DFT results

Within DFT-r2SCAN, the cadmium telluride CdTe (F-43m) (in uniaxial strain normal to (100), lateral lattice held) (remark: not checked against measurements; in r2SCAN an instability sets in before the peak) is found to have an ideal strength with lateral strains fixed at zero (first peak in true stress) of 11.8 GPa, an ε_eng at peak tensile stress of 48 % and an ideal strength normalized by the longitudinal modulus of 0.228.